First-principles data

According to scalar-relativistic r²SCAN, the La–Bi pair (neutral atoms, isolated) (spin treatment: unrestricted, state: lowest found) has an expectation value of S² (1.5 Å apart) of 2.01, an expectation value of S² (1.6 Å apart) of 2.01, an expectation value of S² (1.8 Å apart) of 2.01, an expectation value of S² (2 Å apart) of 2.01, an expectation value of S² (2.2 Å apart) of 2.01 and an expectation value of S² (2.4 Å apart) of 0.00.